a (210)-oriented MnFeCo₂ surface [Fm-3m] was studied in DFT-r2SCAN, where its work function equals 4.12 eV.

a (10-14)-oriented YScO₂ surface [R-3m] was studied in DFT-r2SCAN, where its surface energy equals 0.97 J/m2.